Computed values

NbMoPd [No. 129], (001) in-plane biaxial strain of -1%
functional: CHGNet 0.3.0 (machine-learned potential)
min. optical phonon freq. at Γ (imag. as negative): 56.04 cm-1

Hf2GeN4 [No. 122], +2.4% axial strain along [001] at fixed cross-section
functional: DFT (r2SCAN)
min. optical phonon freq. at Γ (imag. as negative): 75.54 cm-1
ε∞ (isotropic average): 6.783
direction-averaged n(0): 2.604
optical birefringence (extraordinary minus ordinary): 0.113

Mg2BN2Br [No. 15]
functional: B3LYP
min. optical phonon freq. at Γ (imag. as negative): 65.78 cm-1

Ti2Ru3Sn [P-3m1]
functional: DFT-PBEsol
min. optical phonon freq. at Γ (imag. as negative): 168.8 cm-1

MgTlAsCl6 [No. 149], lattice parameters set to MgTlSbCl6 values
functional: rVV10+SOC
remark: doubtful: it relaxed to a cell whose proportions differ from the given one's by over 8%
min. optical phonon freq. at Γ (imag. as negative): 34.16 cm-1

Pb2Sn2SSe3 [No. 25], uniaxial [010] strain of +0.75%
functional: BEEF-vdW
min. optical phonon freq. at Γ (imag. as negative): -96.00 cm-1

Zn6TiO8 [Fm-3m], +0.75% uniaxial strain along [111]
functional: DFT-PBEsol
min. optical phonon freq. at Γ (imag. as negative): 56.23 cm-1
ε∞ (isotropic average): 5.352
direction-averaged n(0): 2.313
optical birefringence (extraordinary minus ordinary): 0.008

Fe2Pt3Ni [C2/m]
functional: DFT-PBEsol
min. optical phonon freq. at Γ (imag. as negative): 90.51 cm-1

Ga2TeS [No. 186], (0001) in-plane biaxial strain of +1.6%
functional: MACE-MPA-0+D3(BJ) (machine-learned potential)
min. optical phonon freq. at Γ (imag. as negative): 21.80 cm-1

Hf3Zr2S6Se4 [No. 156], 0.5 GPa
functional: HSE06+D3(BJ)
min. optical phonon freq. at Γ (imag. as negative): 17.70 cm-1

Fe7Ni [No. 229]
functional: hybrid DFT (HSE06)
min. optical phonon freq. at Γ (imag. as negative): 87.81 cm-1

zinc blende SiGe, (110) in-plane biaxial strain of -1.2%
functional: DFT (r2SCAN)
min. optical phonon freq. at Γ (imag. as negative): 419.6 cm-1
lattice thermal conductivity at 300 K, averaged over x, y and z: 135.0 W/m-K
average lattice thermal conductivity of the isotopically pure crystal at 300 K: 200.0 W/m-K